Calculated properties

a-HfO₂ slab with 6.7 surface OH per nm², reaction O-H* + HfCpCl3 → O-HfCl3* + CpH (HfCpCl3 = trichloro(cyclopentadienyl)hafnium) at a full inhibitor layer of butanethiol (bound by BuSH + OH* → C4H9S* + H2O; 3.3 per nm²), less one molecule per cell,, simulation cell cross-section 1.19 nm² by r²SCAN+rVV10 (remark: one patch of a glass that a learned potential made) => Bader atomic charge of the O atom taking part in the reaction, at the transition state -1.27 e, Bader atomic charge of the H atom taking part in the reaction, at the transition state 0.39 e, Bader atomic charge of the Hf atom taking part in the reaction, at the transition state 2.47 e, Bader atomic charge of the C atom taking part in the reaction, at the transition state -0.18 e
amorphous InGaZnO4 with 6.9 OH per nm², tetrakis(ethylmethylamido)hafnium adsorbed, 2.33 nm² cell, gas at 10 Pa by transition-state theory on optB88-vdW//r²SCAN+rVV10 (remark: not checked against measurements; includes a rearrangement of the surface; one patch of a glass that a learned potential made; the adsorbed molecule has a nearly broken bond; the slab has a lower form) => log₁₀ of the equilibrium fractional surface coverage of the undissociated molecule at 250 °C, reactions excluded 0.0
a-SiO₂ slab with 4.1 surface OH per nm², H2 adsorbed on a full inhibitor layer of CF3COOH (bound by CF3COOH + OH* → C2O2F3* + H2O; 3.4 per nm²), simulation cell cross-section 1.45 nm² by transition-state theory on HSE06-D3(BJ)//r²SCAN+rVV10 (remark: r2SCAN+rVV10 missed its lab check on layers' densities and losses; one patch of a glass that a learned potential made; the slab has a lower form) => Arrhenius activation energy E_a,des for desorption of the intact molecule, T = 250 °C 0.02 eV, log10 of the rate constant for non-dissociative desorption in s⁻¹ at 150 °C 12.4, log10 of the rate constant for non-dissociative desorption in s⁻¹ at 250 °C 12.5, log10 of the rate constant for non-dissociative desorption in s⁻¹ at 350 °C 12.5, log10 of the rate constant for non-dissociative desorption in s⁻¹ at 450 °C 12.5
β-Si3N4(0001) with 6.0 OH and 6.0 NH per nm², carrying the product of O-H* + Ru(PhEt)(Et-chd) → O-Ru(PhEt)(Et-chd·H)*, reaction Ru(PhEt)(Et-chd·H)* + H2 → RuH(PhEt)* + Et-chd·H2, 1.50 nm² cell, gas at 10 Pa by transition-state theory on ωB97M-V//r²SCAN+rVV10 (remark: not checked against measurements; a lower path may exist; the slab has a lower form) => Arrhenius activation energy of the reaction from the adsorbed state at 250 °C 0.91 eV, common logarithm of the forward reaction rate coefficient (per second, from the adsorbed state) at 250 °C 2.0, log k_b (base 10, backward reaction, s⁻¹) at 250 °C 11.6, log10 of the reaction probability at 250 °C -10.8
clean (111) surface of copper, reaction [C4H9S]* + Ta(NtBu)(NMe2)3 → NMe2* + [C4H9S]Ta(NtBu)(NMe2)2* (Ta(NtBu)(NMe2)3 = (tert-butylimido)tris(dimethylamido)tantalum) at a full inhibitor layer of butanethiol (bound by BuSH → C4H9S* + ½ H2; 6.1 per nm²), less one molecule per cell,, simulation cell cross-section 1.48 nm² by optB88-vdW//r²SCAN+rVV10 (remark: not checked against measurements; a higher saddle may lie on the way; a surface atom is drawn up, over an unknown barrier; an inhibitor lifts off the surface, over an unknown barrier; an unconfirmed saddle; includes a rearrangement of the surface; the top may be a constrained point on the way into the layer) => transition-state energy relative to the separated reactants 1.17 eV, barrier height measured from the adsorbed state 2.11 eV
bare Ru(0001), bis(ethylcyclopentadienyl)ruthenium adsorbed on a full inhibitor layer of (diethylamino)trimethylsilane (bound by SiMe3(NEt2) → SiC7H18N* + ½ H2; 1.9 per nm²), less one molecule per cell,, 1.57 nm² cell by optB88-vdW//r²SCAN+rVV10 (remark: not checked against measurements; the inhibitors move aside, over an unknown barrier) => E_ads of the molecule (negative = bound) -2.33 eV
Si(100)-(2×1) with two Cl per dimer, one on each dimer atom, reaction Cl* + Hf(NEtMe)4 → NEtMe* + HfCl(NEtMe)3 (Hf(NEtMe)4 = tetrakis(ethylmethylamido)hafnium), simulation cell cross-section 1.18 nm² by r²SCAN+rVV10 => lower bound on the imaginary frequency along the reaction coordinate at the transition state 103 cm⁻¹, ZPE contribution to the energy of the transition state measured from the separated reactants 0.08 eV
bare C54-TiSi2(001), reaction C2H3O2* + H2 → AcOH + H* at a full inhibitor layer of acetic acid (bound by AcOH → C2H3O2* + H*; 3.2 per nm²), 1.57 nm² cell by r²SCAN+rVV10 (remark: this method missed its lab check on layers' densities and losses; other bonds change too; the slab has a lower form) => reaction energy from the separated reactants to the adsorbed products 0.64 eV, E(separated products) − E(separated reactants) 1.59 eV, energy required to desorb the gaseous product 0.96 eV
clean (110) surface of molybdenum, reaction C12H28NSi* → CH2* + C11H26NSi* at a full inhibitor layer of (dimethylamino)dimethyl(octyl)silane (bound by SiMe2(nOct)(NMe2) → SiC12H28N* + ½ H2; 2.6 per nm²), simulation cell cross-section 1.54 nm² by r²SCAN+rVV10 (remark: an unconfirmed saddle) => Bader atomic charge of the Mo atom taking part in the reaction, at the transition state 0.22 e, Bader atomic charge of the Si atom taking part in the reaction, at the transition state 2.54 e, Bader atomic charge of the C atom taking part in the reaction, at the transition state -1.08 e
amorphous MoO3 with 4.1 OH per nm² (a model of molybdenum's native oxide), reaction Ru(EtCp)2 → C14H17Ru* + H* (by C-H scission; Ru(EtCp)2 = bis(ethylcyclopentadienyl)ruthenium) at a full inhibitor layer of acetic acid (bound by AcOH + OH* → C2H3O2* + H2O; 4.1 per nm²), less one molecule per cell,, 1.46 nm² cell by HSE06-D3(BJ)//r²SCAN+rVV10 (remark: not checked against measurements; a structure isn't fully relaxed; one patch of a glass that a learned potential made; the reference layer relaxed to a lower form) => reaction energy from the separated reactants to the adsorbed products -1.15 eV
unpassivated (111)-oriented CoSi₂ with a terminal Si-Co-Si trilayer, MoO2Cl2 adsorbed on a full inhibitor layer of aniline (bound by aniline → C6H6N* + H*; 3.6 per nm²), simulation cell cross-section 1.10 nm² by r²SCAN+rVV10 => shortest O–H distance between the molecule and an inhibitor (O in the molecule, H in the inhibitor) 2.45 angstrom, elevation of the precursor's Mo above the highest non-hydrogen atom of the undisturbed layer 1.2 angstrom, net Bader charge on the adsorbed molecule -0.24 e
clean (0001) surface of cobalt, reaction [C4H9O3P]H* + MoO2Cl2 → [C4H9O3P]MoOCl2(OH)* at a full inhibitor layer of butylphosphonic acid (bound by BuPO3H2 → PC4H10O3* + ½ H2; 5.4 per nm²), simulation cell cross-section 1.47 nm² by optB88-vdW//r²SCAN+rVV10 (remark: not checked against measurements) => reaction energy from the separated reactants to the adsorbed products 2.18 eV